Calculations on CaBeSbH in P3m1, #156 with r2SCAN + SOC yield a SOC-induced split-off energy of the valence band of 0.52 eV, a VB spin splitting of 0.00 meV and a conduction-band spin splitting of 0.00 meV. Calculations on K2MgSiSe4 in I-42m with r2SCAN + SOC yield a SOC-induced split-off energy of the valence band of 0.20 eV, a VB spin splitting of 0.00 meV and a conduction-band spin splitting of 0.00 meV. With r2SCAN + SOC, we obtain for CdAl<sub>2</sub>Te<sub>3</sub>Se in P1, #1 a SOC-induced split-off energy of the valence band of 0.71 eV, a VB spin splitting of 0.00 meV, a valence-band spin-splitting strength α<sub>v</sub> of 0.05 eV Å, a conduction-band spin splitting of 0.00 meV and a CB spin-splitting coefficient α of 0.16 eV Å. With r2SCAN + SOC, we obtain for CuC2N3 in Cmcm a SOC-induced split-off energy of the valence band of 0.083 eV, a VB spin splitting of 0.00 meV, a valence-band spin-splitting strength α<sub>v</sub> of 0.00 eV Å, a conduction-band spin splitting of 0.00 meV and a CB spin-splitting coefficient α of 0.00 eV Å. With r2SCAN + SOC, we obtain for Ca<sub>4</sub>AsPO in I4mm, #107 a SOC-induced split-off energy of the valence band of 0.15 eV, a VB spin splitting of 0.00 meV, a valence-band spin-splitting strength α<sub>v</sub> of 0.11 eV Å and a conduction-band spin splitting of 0.00 meV. With r2SCAN + SOC, we obtain for Sr<sub>2</sub>ZnAs<sub>2</sub> in Cmc2<sub>1</sub>, #36 a SOC-induced split-off energy of the valence band of 0.22 eV, a VB spin splitting of 0.00 meV, a valence-band spin-splitting strength α<sub>v</sub> of 0.14 eV Å, a conduction-band spin splitting of 0.00 meV and a CB spin-splitting coefficient α of 0.12 eV Å. Calculations on Cs<sub>2</sub>HgPo in Fm-3m, #225 with r2SCAN + SOC yield a SOC-induced split-off energy of the valence band of 1.96 eV, a VB spin splitting of 0.00 meV, a valence-band spin-splitting strength α<sub>v</sub> of 0.00 eV Å, a conduction-band spin splitting of 0.00 meV and a CB spin-splitting coefficient α of 0.00 eV Å. With r2SCAN + SOC, we obtain for YRhTe in F-43m, #216 a SOC-induced split-off energy of the valence band of 0.26 eV, a VB spin splitting of 0.00 meV and a conduction-band spin splitting of 0.00 meV.